Crystal; Symmetry; Theory; Formation enthalpy [eV per atom]
ordered Ba₀.₅Ca₀.₅ZrO₃; Imm2, no. 44; PBEsol; -3.37
AlGaNSb; Pc, no. 7; PBE; -0.26